First-principles data

BEEF-vdW gives LaAgPb2Al (I-4m2) a volume per atom of 27.8 Å^3/atom.

vdW-DF2 gives La3TiO4Cl5 (Pnma) (ε_biax = -3% in the (100) plane) a calculated VBM–CBM gap of 3.56 eV.